DFT (r2SCAN) predicts that TiMo2W3PtAl (space group P1) has a W–neighbour distance averaged over the 14 closest atoms of 2.896 Å.
DFT (PBEsol) predicts that Cr2WPt (space group Ama2) has a W–neighbour distance averaged over the 14 closest atoms of 2.771 Å.